Computed values

| Crystal | Symmetry | Method | Electronic density of states near the Fermi level (within about 0.4 eV) [states/eV per atom] |
|---|---|---|---|
| C15 TaV2 | Fd-3m, #227 | SG4 | 1.342 |